DFT results

Compound, Case, Method, Remark, C_Q(⁷¹Ga) [MHz]
"a-InGaZnO4 (low density, 5.24 g/cc)", "Ga atom (bonded to 4 O; 2.76 Å from the defect) at interstitial H (charge -1; as H on metal; nearest metals Ga at 1.5 Å, Ga at 2.8 Å, Zn at 3.0 Å, Ga at 3.1 Å and Zn at 3.7 Å)", HSE06 on r2SCAN geometries, such values missed their lab check; a learned potential made the glass; usually not the lowest form at this charge, 14.8